Simulation summary

When the (010) surface of Mg2Pt3Pd8 in P-1 (17.7 Å film) is calculated with r²SCAN, the average distance from each atom to its closest neighbor is 2.719 Å, the separation of the film's two opposite outermost atomic planes is 17.03 Å and the shortest interatomic distance is 2.654 Å.

We ran r²SCAN on the (100) surface plane of MgSiSr in Pnma (11.6 Å film) and found that its average distance from each atom to its closest neighbor is 2.857 Å, its separation of the film's two opposite outermost atomic planes is 10.70 Å and its shortest interatomic distance is 2.572 Å.

We ran PBEsol on the (100) surface of Ca2LaIr in Pnma (11.3 Å film) and found that its average distance from each atom to its closest neighbor is 2.764 Å, its separation of the film's two opposite outermost atomic planes is 10.17 Å and its shortest interatomic distance is 2.526 Å.

When the (110) surface plane of Al2SSe2 in Imm2 (10.8 Å film) is calculated with HSE06, the average distance from each atom to its closest neighbor is 2.250 Å, the separation of the film's two opposite outermost atomic planes is 9.885 Å and the shortest interatomic distance is 2.147 Å.

We ran r²SCAN on the (11-20) surface of Na2AgAuTe2 in P-6m2 (4.7 Å film) and found that its average distance from each atom to its closest neighbor is 2.715 Å, its separation of the film's two opposite outermost atomic planes is 3.220 Å and its shortest interatomic distance is 2.593 Å.

When the (101) surface of Zr2Ge in I4/mcm (10.4 Å film) is calculated with r²SCAN, the average distance from each atom to its closest neighbor is 2.796 Å, the separation of the film's two opposite outermost atomic planes is 8.849 Å and the shortest interatomic distance is 2.730 Å.

When the (0001) surface of Co2CuSn4 in R-3m (8.7 Å film) is calculated with r²SCAN, the average distance from each atom to its closest neighbor is 2.549 Å, the separation of the film's two opposite outermost atomic planes is 6.873 Å and the shortest interatomic distance is 2.492 Å.

When the (10-10) surface of Co2AuCuSn4 in P-3m1 (7.0 Å film) is calculated with r²SCAN, the average distance from each atom to its closest neighbor is 2.516 Å, the separation of the film's two opposite outermost atomic planes is 5.624 Å and the shortest interatomic distance is 2.473 Å.

When the (001) surface of Fe2Ir5Ni2 in C2/m (11.1 Å film) is calculated with r²SCAN (remark: not the ground state), the average distance from each atom to its closest neighbor is 2.562 Å, the separation of the film's two opposite outermost atomic planes is 9.377 Å and the shortest interatomic distance is 2.500 Å.

When the (110) surface plane of NbPdTiZn in P4mm (4.0 Å film) is calculated with r²SCAN, the average distance from each atom to its closest neighbor is 2.611 Å, the separation of the film's two opposite outermost atomic planes is 2.054 Å and the shortest interatomic distance is 2.592 Å.

We ran PBEsol on the (100) surface plane of InNi2Pu2 in P4/mbm (3.5 Å film) (remark: not the ground state) and found that its average distance from each atom to its closest neighbor is 2.488 Å, its separation of the film's two opposite outermost atomic planes is 2.733 Å and its shortest interatomic distance is 2.353 Å.

We ran PBEsol on the (110) surface plane of AgCoHf4 in P4/mmm (8.9 Å film) and found that its average distance from each atom to its closest neighbor is 2.703 Å, its separation of the film's two opposite outermost atomic planes is 6.595 Å and its shortest interatomic distance is 2.517 Å.

We ran r²SCAN on the (101) surface plane of TiY8 in I4/mmm (8.8 Å film) and found that its average distance from each atom to its closest neighbor is 3.100 Å, its separation of the film's two opposite outermost atomic planes is 7.732 Å and its shortest interatomic distance is 2.769 Å.

We ran HSE06 on the (100) surface plane of Cu2I3Rb in Pnma (13.9 Å film) and found that its average distance from each atom to its closest neighbor is 2.817 Å, its separation of the film's two opposite outermost atomic planes is 11.73 Å and its shortest interatomic distance is 2.630 Å.

We ran r²SCAN on the (100) surface plane of Au2PtY in I4/mmm (8.1 Å film) and found that its average distance from each atom to its closest neighbor is 2.881 Å, its separation of the film's two opposite outermost atomic planes is 6.269 Å and its shortest interatomic distance is 2.787 Å.

We ran r²SCAN on the (10-10) surface of Sc3O in R-3c (6.4 Å film) and found that its average distance from each atom to its closest neighbor is 2.117 Å, its separation of the film's two opposite outermost atomic planes is 5.093 Å and its shortest interatomic distance is 2.021 Å.

We ran r²SCAN on the (11-20) surface plane of HfN2Sc in R-3m (6.3 Å film) and found that its average distance from each atom to its closest neighbor is 2.090 Å, its separation of the film's two opposite outermost atomic planes is 4.639 Å and its shortest interatomic distance is 2.068 Å.

We ran r²SCAN on the (010) surface plane of Se4Ta2Ti in C2/m (8.5 Å film) and found that its average distance from each atom to its closest neighbor is 2.530 Å, its separation of the film's two opposite outermost atomic planes is 7.750 Å and its shortest interatomic distance is 2.465 Å.

When the (100) surface plane of CuP2Pd7 in I4/mmm (3.9 Å film) is calculated with r²SCAN, the average distance from each atom to its closest neighbor is 2.387 Å, the separation of the film's two opposite outermost atomic planes is 2.746 Å and the shortest interatomic distance is 2.288 Å.

When the (10-10) surface plane of AsCrTi in P-62m (11.4 Å film) is calculated with PBEsol, the average distance from each atom to its closest neighbor is 2.452 Å, the separation of the film's two opposite outermost atomic planes is 9.808 Å and the shortest interatomic distance is 2.337 Å.

We ran r²SCAN on the (110) surface plane of F6NaRb2Ru in Fm-3m (12.0 Å film) and found that its average distance from each atom to its closest neighbor is 2.192 Å, its separation of the film's two opposite outermost atomic planes is 11.55 Å and its shortest interatomic distance is 1.938 Å.

We ran PBEsol on the (001) surface of AuGaTe3 in P-1 (12.5 Å film) and found that its average distance from each atom to its closest neighbor is 2.608 Å, its separation of the film's two opposite outermost atomic planes is 11.09 Å and its shortest interatomic distance is 2.539 Å.

We ran r²SCAN on the (010) surface plane of Ag2Pd3Sn in C2/m (4.2 Å film) and found that its average distance from each atom to its closest neighbor is 2.741 Å, its separation of the film's two opposite outermost atomic planes is 2.375 Å and its shortest interatomic distance is 2.714 Å.

We ran r²SCAN on the (100) surface of NbMoN in P4/nmm (9.2 Å film) and found that its average distance from each atom to its closest neighbor is 2.110 Å, its separation of the film's two opposite outermost atomic planes is 7.731 Å and its shortest interatomic distance is 1.997 Å.

When the (110) surface plane of InPd4Pt2 in C2/m (10.7 Å film) is calculated with r²SCAN, the average distance from each atom to its closest neighbor is 2.719 Å, the separation of the film's two opposite outermost atomic planes is 10.03 Å and the shortest interatomic distance is 2.670 Å.

We ran HSE06 on the (010) surface of CaZrO3 in Cmcm (20.7 Å film) and found that its average distance from each atom to its closest neighbor is 2.121 Å, its separation of the film's two opposite outermost atomic planes is 19.73 Å and its shortest interatomic distance is 2.030 Å.

We ran r²SCAN on the (100) surface plane of BaCoSi2 in Pmmn (7.7 Å film) and found that its average distance from each atom to its closest neighbor is 2.531 Å, its separation of the film's two opposite outermost atomic planes is 6.803 Å and its shortest interatomic distance is 2.246 Å.

We ran r²SCAN on the (11-20) surface of RbBiF6 in R-3 (15.7 Å film) and found that its average distance from each atom to its closest neighbor is 2.118 Å, its separation of the film's two opposite outermost atomic planes is 14.68 Å and its shortest interatomic distance is 1.992 Å.

We ran r²SCAN on the (110) surface plane of Ba4CuZn in P4/mmm (11.3 Å film) and found that its average distance from each atom to its closest neighbor is 3.266 Å, its separation of the film's two opposite outermost atomic planes is 8.883 Å and its shortest interatomic distance is 3.127 Å.

When the (100) surface plane of Mo4TaW4 in I4/mmm (4.7 Å film) is calculated with r²SCAN, the average distance from each atom to its closest neighbor is 2.635 Å, the separation of the film's two opposite outermost atomic planes is 2.972 Å and the shortest interatomic distance is 2.602 Å.

We ran PBEsol on a (10-10) film of La3Pd6Zn2Al (about 10 Å thick (on the ordered crystal's own axes), with Sc for the outermost La) (remark: doubtful: the cells may differ in a second way, such as a distortion that only some of them made, so their differences needn't come from the stated change) and found that its average distance from each atom to its closest neighbor is 2.596 Å, its geometric thickness (center to center of the outermost atoms) is 8.389 Å and its distance from a substituent to the closest unsubstituted atom of the slab is 2.762 Å.

We ran r²SCAN on the (10-10) surface plane of NbPdSi in P-62m (14.8 Å film) and found that its average distance from each atom to its closest neighbor is 2.490 Å, its separation of the film's two opposite outermost atomic planes is 13.60 Å and its shortest interatomic distance is 2.344 Å.